Simulation summary

crystal & space group & system & method & remark & workfunction [eV] \\
\hline
ordered Zr$_{0.5}$Ti$_{0.5}$As(11$\bar{2}$0) surface & P$\bar{3}$m1 & thickness t = 9.2 Å & DFT (PBEsol) & - & 4.10 \\
Zr4IrGa & I422 & (100) surface, 16.5 Å film & r²SCAN+SOC & - & 3.24 \\
Ta-Cu-Zn compound TaCuZn$_2$ & P4mm & (110) facet, thickness t = 5.9 Å & r2SCAN meta-GGA & - & 4.38 \\
Ba-Sc-Al compound BaSc$_4$Al$_5$ & P4/mmm & (101) facet, thickness t = 13.6 Å & BEEF-vdW & - & 3.42 \\
MoVS3Se & Pm & sheet, 1 layer & rVV10 & doubtful & 6.02 \\
Fe-Co-Pd compound Fe$_2$Co$_2$Pd & I4/mmm & (101) facet, thickness t = 10.9 Å & DFT (PBEsol) & - & 4.44 \\
barium iridium oxide Ba$_2$IrO$_4$ & I4/mmm & (100) facet, thickness t = 10.0 Å & DFT-LDA & - & 3.13 \\
ordered Hf$_{0.25}$Ti$_{1.75}$N(010) surface & Imm2 & thickness t = 3.5 Å & r2SCAN meta-GGA & - & 3.74 \\
barium palladium germanide Ba$_2$PdGe & R3m & (11$\bar{2}$0) facet, thickness t = 9.0 Å & vdW-DF3-opt1 & - & 2.82 \\
TiAl2 & Pmmn & (100) surface, 7.7 Å film & r²SCAN+rVV10 & - & 3.81 \\
ScGeTe3 & - & I substituting for Te (next to 3 Ge and 3 Sc) in a sheet, 1 in 12 & N12 & - & 5.02 \\
Mg-Ir-Zn compound Mg$_2$IrZn$_2$ & C2/c & (001) facet, thickness t = 13.2 Å & r²SCAN+SOC & - & 3.73 \\
NbWS$_3$Se & P2$_1$/m & two-dimensional structure, 1L & HSE06+D3(BJ) & doubtful & 6.08 \\
rhenium gallium silicide ReGaSi & P4/nmm & (110) facet, thickness t = 4.5 Å & r2SCAN meta-GGA & - & 4.45 \\
ordered NbPtSe$_{1.5}$S$_{0.5}$Te$_2$ & - & two-dimensional structure & WC & doubtful & 4.48 \\
NbRhCuIn & F-43m & (110) surface, 6.7 Å film & BLYP & - & 3.85 \\